1. As2 Cs4 Zn1 (11-20) in R-3m, #166, film thickness 9.2 Å: PET-OMat-S (machine-learned potential) surface energy σ 0.18 J/m²